NaKSi$_2$O$_5$ (P2$_1$/c) by HSE06 → theoretical bandgap 6.5 eV
ZnRb$_2$I$_4$ (P2$_1$/m) by r²SCAN+rVV10 → theoretical bandgap 3.5 eV
PdTl$_2$As$_4$Se$_6$S$_2$ (C2/m) by HSE06 → theoretical bandgap 1.6 eV
Be$_2$SiTe$_4$ (I$\bar{4}$) by r²SCAN+rVV10 → theoretical bandgap 0.8 eV
SnS (P2$_1$3) by G0W0 with spin-orbit coupling → theoretical bandgap 2.3 eV; vs expt.: SnS (Pnma): band gap 1.08 eV (300 K, optical absorption)
In$_7$As$_3$Te$_6$ (F222) by HSE06 → theoretical bandgap 0.9 eV
α-GeTe (R3m) by HSE06 → theoretical bandgap 0.7 eV; vs expt.: optical gap 0.5 eV
K2Al4SnTe8 (C2) by HSE06 → theoretical bandgap 2.2 eV
GaSO3Cl2F (P1) by HSE06 → theoretical bandgap 6.1 eV
CdBeSi$_2$P$_4$ (I$\bar{4}$) by DD-r²SCANH with spin-orbit coupling → theoretical bandgap 2.1 eV
SnIn$_8$Tl$_4$Si$_2$Te$_{19}$ (C2) by HSE06 → theoretical bandgap 1.3 eV
Nb$_4$C$_2$NCl$_2$ (P$\bar{3}$m1) by vdW-DF3-opt2 → theoretical bandgap 0.0 eV
In2MoO6 (Pbcn) by HSE06 → theoretical bandgap 3.2 eV
ZrSc$_4$N$_4$ (I4/m) by r2SCAN → theoretical bandgap 0.0 eV
GaInSeS (R3m) by HSE06+D3 → theoretical bandgap 1.7 eV
BeKSb (P6$_3$/mmc) by HSE06 → theoretical bandgap 1.4 eV